DFT results

crystal & space group & system & method & result & experiment \\
\hline
6H-silicon carbide & - & -1.6% (0001) biaxial strain & DFT-PBEsol & computed smallest direct gap 2.995 eV & unstrained SiC (cubic, F-43m): smallest direct gap 6.0 eV (300 K) \\
rhombohedral AlFeLa$_2$O$_6$ & R$\bar{3}$ & -1.5% (0001) biaxial strain & DFT-PBEsol & volume 10.6 Å³/atom & - \\
Hf2TiC3 & P2/m & - & DFT-PBEsol & density of states within about 0.4 eV of the Fermi level 0.151 states/eV per atom & - \\
KSc3VP4 & P-43m & +1.2% biaxial strain in the (001) plane & DFT-r2SCAN & density of states within about 0.2 eV of the Fermi level 0.840 states/eV per atom & - \\
PdPt3 & Pm-3m & - & DFT-PBEsol & density 19.30 g/cm³; mean distance to the nearest neighbour 2.760 Å; lattice constant a 3.904 Å; mean distance from the Pt site to its 12 nearest neighbours 2.760 Å & - \\
orthorhombic MnRb$_2$Te$_2$ & Ibam & - & mBJ & largest spin moment on one atom 4.321 μB & - \\
2H-tin disulfide & - & -2.4% (0001) biaxial strain & LDA (VWN) & computed smallest direct gap 1.686 eV & unstrained SnS2 (CdI2 type, P-3m1): smallest direct gap 2.88 eV (single crystal, forbidden direct transitions, optical absorption) \\
cubic carbon & Fd$\bar{3}$m & +2% (001) biaxial strain & DFT-PBEsol & energy relative to the unstrained cell 15.56 meV/atom; mean in-plane stress, positive in tension 21.79 GPa & - \\